Calculated properties

PBE0-D3(BJ) predicts that gaseous Ta(OtBu)5 has a min. d(Ta-O) (central atom–ligand) of 1.871 Å, a max. Ta-O bond length (central atom to ligand) of 1.925 Å, an IAO partial charge of the central Ta atom of 1.82 e and a QTAIM atomic charge q(Ta) at the central atom of 3.04 e.
RPBE on rescaled rev-vdW-DF2 geometries gives Ge substituting for one Cu atom at a depth of 4.1 Å in Cu(111) (remark: the same calculation in rev-vdW-DF2 missed its lab check on pure metals) an energy to replace one copper atom with germanium using the elemental solids as reservoirs of 0.03 eV.
ωB97X-D3(BJ) gives the transition state of the gas-phase ligand exchange MoH2Cp2 + AlH3 → MoH3Cp + AlH2Cp (triplet path) a breaking Mo–C bond length of 2.26 Å, a MBO of the breaking Mo–C bond of 1.33, a breaking Al–H bond length of 1.79 Å, a MBO of the breaking Al–H bond of 0.39, a r(Mo–H) for the bond being formed of 1.76 Å and a MBO(Mo···H) for the bond being formed of 0.57.
PBE0-D3(BJ)//ωB97X-D3(BJ) predicts that the gas-phase dissociative ionization e⁻ + AlMe(NHMe) → AlMe⁺ + NHMe + 2 e⁻ (remark: not checked against measurements) has a thermochemical reaction threshold ΔE(0 K) of 10.33 eV.
r2SCAN with half a core hole predicts that an O atom (neighbours Ga at 1.84 Å (which has 5 O), Ga at 1.85 Å (4 O), Zn at 1.91 Å (4 O)) in amorphous InGaZnO4 (defect-free, quenched sample 7, 1 eV broadening, energy scale calibrated to ZnO's measured peak) (remark: such values missed their lab check; a learned potential made the glass) has a photon energy at which the O K-edge absorption cross section first reaches 0.25 Mb of 533.19 eV, an O K-edge absorption centroid position in the 528–548 eV window of 539.18 eV, an O K-edge XAS peak position (1st of 2 peaks) of 536.3 eV and an O K-edge absorption peak energy (2nd of 2 peaks) of 538.1 eV.
binary-encounter-Bethe (BEB) theory on Hartree-Fock orbitals with an ωB97M-V threshold predicts that gaseous allyl (name: allyl radical) (remark: not checked against measurements) has an electron impact energy at maximum σ_ion of 74 eV.
HSE06 on r2SCAN geometries gives R3m-phase InGaZnO4 doped on the In site at Ta/(Ta + In) = 25 at.% (3.1×10²¹ Ta atoms/cm³) (crystal with Ga and Zn in separate layers, periodic array of neutral dopants, at the undoped r2SCAN lattice, no spin-orbit coupling) (remark: this method missed its lab check) a theoretical energy gap change due to doping, between the band edges of host character of -0.296 eV.
PBE0-D3(BJ) gives gaseous AlH2(OEt) a coordination bond length Al-H, central atom to ligand of 1.584 Å, a coordination bond length Al-O, central atom to ligand of 1.687 Å, an IAO partial charge of the central Al atom of 0.97 e and a QTAIM atomic charge q(Al) at the central atom of 2.31 e.